Simulation summary

With LDA, we obtain for Ti on 1-plane ZnSe on Ge(110) an electron barrier of 1.08 eV, a log10 of the density of mid-gap states of 14.55 per eV and cm² and a pinning slope S of 0.14.

With PBE, we obtain for NiSi2 on Si, type B, doped to 2.5 × 10²⁰ cm⁻³ an electron barrier of 0.461 eV, a work of separation of 2.28 J/m², a Fermi level's depth in the slab's own bands of 0.00 eV and a log10 of the p-type contact resistivity of -8.98 Ω cm².

With PBEsol interface lineup with HSE06 bulk band edges including spin-orbit coupling, we obtain for CoSi2 on Si, type B, 1/3 B in plane 0, doped to 2 × 10²⁰ cm⁻³ an electron barrier of 0.768 eV.

Calculations on the Zr3Si5–Si junction (Ga fraction 1/3 in atomic layer 1, doping density N = 2.5 × 10²⁰ cm⁻³) with LDA yield an electron barrier of -0.00377 eV, a work of separation of 2.82 J/m², a Fermi level's depth in the slab's own bands of 0.0038 eV and a log10 of the p-type contact resistivity of -8.43 Ω cm².

Calculations on the Rh–Si–GaP(110) junction with 3 atomic planes of Si with r²SCAN yield an electron barrier of 1.50 eV.

Calculations on the Y3Si5 contact to 3 × 10²⁰ cm⁻³ doped Si with La first and 3/3 Sn in atomic plane 1 with PBEsol interface lineup with HSE06 bulk band edges including spin-orbit coupling yield an electron barrier of 0.406 eV.

Calculations on the Ti/GaAs(110) interface with an interlayer of 3 atomic layers of MgS with PBE yield an electron barrier of 1.11 eV, a log10 of the density of mid-gap states of 12.34 per eV and cm² and a work of separation of 1.26 J/m².